Simulation summary

Hf2Pd3Au3 (space group R32, #155) by DFT (r2SCAN) → volume-normalized absorption cross section of a small nanosphere in water (400–700 nm) 11 μm²/μm³, volume-normalized absorption cross section of a small nanosphere in water (700–1350 nm) 3.2 μm²/μm³
Ca2AgAuBi2 (space group Pm) by r²SCAN+rVV10 → volume per atom 27.1 Å³/atom